Q: What does PBEsol give for tetragonal P42/nmc ZrO$_{2}$ co-doped with Sc on 12.5% of cation sites and F on 6.25% of anion sites (cell and ions relaxed to zero stress, single Zr$_{28}$Sc$_{4}$O$_{60}$F$_{4}$ SQS cell) (remark: the same calculation in r2SCAN+rVV10 missed its lab check; the tetragonal cell has distorted in this method)?
A: The energy above the polar orthorhombic phase (Pca2_1) is 30.8 meV per formula unit.

Q: What does r2SCAN give for monoclinic (P21/c) HfO2 with Si on 6.25% of the cation sites and uncompensated vacancies on 3.12% of the O sites (stress-free, one quasi-random Hf30Si2O62 cell) (remark: not checked against measurements)?
A: The energy above the polar orthorhombic phase (Pca2_1) is -79.8 meV per formula unit.

Q: What does PBEsol give for Sc,Nb co-doped antipolar orthorhombic Pbca HfO$_{2}$ with 3.12% Sc and 3.12% Nb on the cation sites (cell and ions relaxed to zero stress, single Hf$_{30}$ScNbO$_{64}$ SQS cell) (remark: not checked against measurements)?
A: The energy above the polar orthorhombic phase (Pca2_1) is -16.3 meV per formula unit.

Q: What does LDA give for tetragonal (P42/nmc) ZrO2 with La on 12.5% of the cation sites and Ta on 12.5% of the cation sites (stress-free, one quasi-random Zr24La4Ta4O64 cell) (remark: the same calculation in r2SCAN+rVV10 missed its lab check; the polar phase is strongly distorted)?
A: The energy above the polar orthorhombic phase (Pca2_1) is -45.8 meV per formula unit.

Q: What does r2SCAN give for tetragonal P42/nmc Hf$_{0.5}$Zr$_{0.5}$O$_{2}$ co-doped with La on 6.25% of cation sites and F on 3.12% of anion sites (cell and ions relaxed to zero stress, single Hf$_{15}$Zr$_{15}$La$_{2}$O$_{62}$F$_{2}$ SQS cell) (remark: the same calculation in r2SCAN+rVV10 missed its lab check; the tetragonal cell has distorted in this method)?
A: The energy above the polar orthorhombic phase (Pca2_1) is 41.7 meV per formula unit.

Task: estimate the PBEsol result for Sc-substituted m-phase HfO$_{2}$ (P21/c) with a Sc cation fraction of 12.5% and a compensating O-vacancy fraction of 3.12% (cell and ions relaxed to zero stress, single Hf$_{28}$Sc$_{4}$O$_{62}$ SQS cell) (remark: not checked against measurements).
Answer: energy above the polar orthorhombic phase (Pca2_1) -56.6 meV per formula unit

Q: What does PBEsol give for monoclinic (P21/c) ZrO2 with Al on 6.25% of the cation sites, Sc on 6.25% of the cation sites and compensating vacancies on 3.12% of the O sites (stress-free, one quasi-random Zr28Al2Sc2O62 cell) (remark: not checked against measurements; a more distorted form of the stress-free polar phase is lower)?
A: The energy above the polar orthorhombic phase (Pca2_1) is -53.3 meV per formula unit.

Task: estimate the r2SCAN+rVV10 result for P21/c monoclinic ZrO$_{2}$ with 6.25% La and 3.12% Si cation-site substitution and 1.56% compensating O-site vacancies (cell and ions relaxed to zero stress, single Zr$_{29}$La$_{2}$SiO$_{63}$ SQS cell) (remark: not checked against measurements; the monoclinic phase is strongly distorted).
Answer: energy above the polar orthorhombic phase (Pca2_1) -14.8 meV per formula unit

Q: What does LDA give for HfO$_{2}$, tetragonal, S.G. P42/nmc, cation sites 12.5% Sc and 12.5% Ta (cell and ions relaxed to zero stress, single Hf$_{24}$Sc$_{4}$Ta$_{4}$O$_{64}$ SQS cell) (remark: the same calculation in r2SCAN+rVV10 missed its lab check; the tetragonal cell is distorted, and is tetragonal only on average)?
A: The energy above the polar orthorhombic phase (Pca2_1) is 62.6 meV per formula unit.

Q: What does r2SCAN+rVV10 give for antipolar Pbca ZrO$_{2}$ doped with 6.25 cat.% Ce that successively fills adjacent cation planes perpendicular to the b axis of the polar phase (unstrained Zr$_{30}$Ce$_{2}$O$_{64}$ supercell) (remark: not checked against measurements)?
A: The energy above the polar orthorhombic phase (Pca2_1) is -11.1 meV per formula unit.

Task: estimate the r2SCAN result for Bi-doped tetragonal (P42/nmc) ZrO$_{2}$ with Bi on 12.5% of cation sites and compensating vacancies on 3.12% of O sites (cell and ions relaxed to zero stress, single Zr$_{28}$Bi$_{4}$O$_{62}$ SQS cell) (remark: the same calculation in r2SCAN+rVV10 missed its lab check).
Answer: energy above the polar orthorhombic phase (Pca2_1) -17.1 meV per formula unit

Q: What does r2SCAN give for monoclinic (P21/c) ZrO2 with Y on 12.5% of the cation sites and Nb on 12.5% of the cation sites (stress-free, one quasi-random Zr24Y4Nb4O64 cell) (remark: not checked against measurements)?
A: The energy above the polar orthorhombic phase (Pca2_1) is -30.5 meV per formula unit.

Task: estimate the PBEsol result for ZrO$_{2}$, tetragonal, S.G. P42/nmc, cation sites 12.5% Sc and 12.5% Nb (cell and ions relaxed to zero stress, single Zr$_{24}$Sc$_{4}$Nb$_{4}$O$_{64}$ SQS cell) (remark: the same calculation in r2SCAN+rVV10 missed its lab check).
Answer: energy above the polar orthorhombic phase (Pca2_1) 25.5 meV per formula unit

Task: estimate the r2SCAN result for O-deficient Sn-doped monoclinic HfO$_{2}$ (P21/c), 3.12% of cations replaced by Sn and 3.12% of O sites vacant without charge compensation (cell and ions relaxed to zero stress, single Hf$_{31}$SnO$_{62}$ SQS cell) (remark: not checked against measurements).
Answer: energy above the polar orthorhombic phase (Pca2_1) -65.2 meV per formula unit

Task: estimate the PBEsol result for antipolar orthorhombic HfO$_{2}$ (space group Pbca) in which lanthanum and aluminum substitute for 6.25% and 6.25% of the cations, respectively, and 3.12% of the oxygen sites are left empty to compensate (cell and ions relaxed to zero stress, single Hf$_{28}$La$_{2}$Al$_{2}$O$_{62}$ SQS cell) (remark: not checked against measurements; the polar phase is strongly distorted).
Answer: energy above the polar orthorhombic phase (Pca2_1) -6.0 meV per formula unit

Task: estimate the HSE06 on r2SCAN+rVV10 geometries result for tantalum and nitrogen co-doped monoclinic HfO$_{2}$ (P21/c) with cation-site and anion-site dopant fractions of 3.12% and 1.56% respectively (cell and ions relaxed to zero stress, single Hf$_{31}$TaO$_{63}$N SQS cell) (remark: not checked against measurements).
Answer: energy above the polar orthorhombic phase (Pca2_1) -73.5 meV per formula unit

Q: What does LDA give for Ni-doped tetragonal (P42/nmc) ZrO$_{2}$ with Ni on 6.25% of cation sites and compensating vacancies on 3.12% of O sites (cell and ions relaxed to zero stress, single Zr$_{30}$Ni$_{2}$O$_{62}$ SQS cell) (remark: the same calculation in r2SCAN+rVV10 missed its lab check)?
A: The energy above the polar orthorhombic phase (Pca2_1) is -35.3 meV per formula unit.

Task: estimate the r2SCAN result for P21/c monoclinic Hf$_{0.5}$Zr$_{0.5}$O$_{2}$ with 12.5% La and 6.25% Ce cation-site substitution and 3.12% compensating O-site vacancies (cell and ions relaxed to zero stress, single Hf$_{13}$Zr$_{13}$La$_{4}$Ce$_{2}$O$_{62}$ SQS cell) (remark: not checked against measurements; the polar phase is strongly distorted).
Answer: energy above the polar orthorhombic phase (Pca2_1) 25.0 meV per formula unit

Q: What does HSE06 on r2SCAN+rVV10 geometries give for monoclinic (P21/c) Hf0.5Zr0.5O2 with Ce on 12.5% of the cation sites (stress-free, one quasi-random Hf14Zr14Ce4O64 cell) (remark: not checked against measurements)?
A: The energy above the polar orthorhombic phase (Pca2_1) is -41.8 meV per formula unit.

Task: estimate the r2SCAN+rVV10 result for the antipolar Pbca phase of HfO$_{2}$ with In substituted on 12.5% of the cation sites and 3.12% of the O sites vacant for charge compensation (cell and ions relaxed to zero stress, single Hf$_{28}$In$_{4}$O$_{62}$ SQS cell) (remark: not checked against measurements).
Answer: energy above the polar orthorhombic phase (Pca2_1) -14.8 meV per formula unit

Task: estimate the HSE06 on r2SCAN+rVV10 geometries result for antipolar orthorhombic (Pbca) HfO2 with La on 12.5% of the cation sites, Ce on 6.25% of the cation sites and compensating vacancies on 3.12% of the O sites (stress-free, one quasi-random Hf26La4Ce2O62 cell) (remark: not checked against measurements; the polar phase is strongly distorted).
Answer: energy above the polar orthorhombic phase (Pca2_1) 9.1 meV per formula unit

Q: What does r2SCAN+rVV10 give for Ga,Ta co-doped antipolar orthorhombic Pbca HfO$_{2}$ with 12.5% Ga and 12.5% Ta on the cation sites (cell and ions relaxed to zero stress, single Hf$_{24}$Ga$_{4}$Ta$_{4}$O$_{64}$ SQS cell) (remark: not checked against measurements)?
A: The energy above the polar orthorhombic phase (Pca2_1) is 7.9 meV per formula unit.